First-principles data

Compound, Case, Method, Remark, Areal number density of film N to electrode W contacts [per nm²], Shortest distance from a film nitrogen atom to an electrode tungsten atom [Å], Average N(film)–W(electrode) contact distance [Å], Areal number density of film Al to electrode W contacts [per nm²], Shortest distance from a film aluminum atom to an electrode tungsten atom [Å], Average Al(film)–W(electrode) contact distance [Å]
wurtzite Al0.67Sc0.33N(0001) capacitor with short-circuited W(110) electrodes, "8 cation planes thick, ordered alloy with zigzag chains of the rarer cation, bcc W strained to fit the film, abrupt single-domain model, with 1/3 N added for each outermost cation at its top interface, polarized away from the top interface, at the interface that the polarization points toward", r2SCAN+rVV10, not checked against measurements, 1.2, 2.65, 2.65, 18.1, 2.75, 3.02